Experiment gives Cs2O3Zr (Cmcm) a density of 5.2 g/cm³ (orthorhombic, theoretical (X-ray) density). At the DFT-HSE06 level, orthorhombic Cs2O3Zr (space group Cmcm, orthorhombic) shows a calculated minimum direct band gap of 5.42 eV, a ρ_calc of 5.13 g/cm^3 and a ΔE vs. competing phases of -57 meV/atom.

At the DFT-HSE06 level, trigonal Cl2GeHo2 (space group P-3m1, trigonal) (remark: 4f levels left out) shows a calculated band gap Eg of 0.4 eV.

According to r²SCAN+DMFT at 600 K with a fixed double counting, cubic Ga3MoRu4 (space group Im-3m, cubic) (double counting: fixed, bands: r2scan, kelvin: 600) has a proportion of states on the magnetic ions at the poorer edge of the DMFT band gap, defined as 0 if the gap is absent or set by a broad band of 0.00 %.

Experiment gives Li2O (Fm-3m) a Young's modulus of 140 GPa (ceramic). According to DFT-r2SCAN, cubic Li2O (space group Fm-3m, cubic) has a G-modulus of 76 GPa and a modulus of elasticity of 176 GPa.

According to DFT-r2SCAN, the (20-21) surface of CaPt2Si (space group P6222) has a surface formation energy of 1.4 J m-2.

At the derived from the RPA on the spins' coupling (on r²SCAN+U's orbitals) level, monoclinic LiMnO4P (space group Cc, monoclinic) (remark: too small to rank the orders) shows an EFM − E_AFM for the lowest antiparallel configuration (RPA) of 2.8 meV per magnetic atom.

According to DFT-r2SCAN, hexagonal CaZn2 (space group P6_3/mmc, hexagonal) has a ρ_calc of 4.86 g/cm^3, a ΔE vs. competing phases of 21 meV/atom, an atomisation energy per atom of 1.97 eV per atom and a density of states at the Fermi energy of 0.43 per eV per atom.

At the DFT-r2SCAN level, cubic AcAlO3 (space group Pm-3m, cubic) shows a ρ_calc of 8.70 g/cm^3, a ΔE vs. competing phases of -112 meV/atom and an atomisation energy per atom of 6.72 eV per atom.

According to r²SCAN+rVV10, orthorhombic AlCaMg (space group Imma, orthorhombic) has a magnetic moment of 0.0 μB per atom.

According to DFT-r2SCAN, Mn5Al (space group Cmmm) has a ρ_calc of 6.05 g/cm^3, a ΔE vs. competing phases of 24 meV/atom, an atomisation energy per atom of 3.39 eV per atom and a density of states at the Fermi energy of 0.63 per eV per atom.

At the DFT-r2SCAN level, rhombohedral In2SSe2 (space group R3m, rhombohedral) shows a G-modulus of 13 GPa and a modulus of elasticity of 34 GPa.

According to r²SCAN+rVV10, Al2SiTe (space group I-42d) has an energy of the α-NaFeO2-type polymorph relative to this structure of 219 meV/atom.

According to r²SCAN+rVV10, tetragonal CaHSbZn (space group P4/nmm, tetragonal) has a heat of formation of -0.6 eV per atom.

According to DFT-r2SCAN, rhombohedral Ba3Bi2O8 (space group R-3m, rhombohedral) has a calculated band gap Eg of 1.9 eV.

At the DFT-HSE06 level, monoclinic AgCl5V (space group C2/c, monoclinic) (remark: the magnetic order is undecided) shows a largest atomic magnetic moment of 0.86 μB and a μ_0M_s of 0.04 T.

At the DFT-r2SCAN level, Zr3AsTe3 (space group P63/m) shows a volume of 29 Å3/atom.

According to DFT-r2SCAN, zinc-blende HgSe (space group F-43m) has a magnetic moment of 0.0 μB per atom.

At the derived from diffusion Monte Carlo on cohesion (with LDA's fixed nodes) and from the RPA on formation and cohesion (on r²SCAN's orbitals) level, orthorhombic Al4CO4 (space group Cmc2_1, orthorhombic) shows a RPA underbinding in the cohesive energy of 0.28 eV per atom.

According to r²SCAN+U, orthorhombic CaO9P2V2 (space group Pnma, orthorhombic) has a ρ_calc of 3.44 g/cm^3 and a ΔE vs. competing phases of -19 meV/atom.

According to DFT-r2SCAN, hexagonal Mo4N3 (20-21) (space group P6_3/mmc, hexagonal) has an electron work function of 4.8 eV.

At the r²SCAN+U level, MgZnFe4O8 (space group R3m) shows a heat of formation of -1.9 eV per atom.

At the r²SCAN+rVV10 level, trigonal Bi4SnTe7 (space group P-3m1, trigonal) (species: Te) shows a reaction energy for loss of solid Te of 0.43 eV per Te atom and a first-step mass loss due to Te release of 10.4 %.

According to DFT-r2SCAN, tetragonal Cu4Se4Zr (101) (space group I-42m, tetragonal) has a surface formation energy of 0.5 J m-2.

According to DFT-r2SCAN, tetragonal CaHLi (space group P4/nmm, tetragonal) has a magnetic moment of 0.0 μB per atom.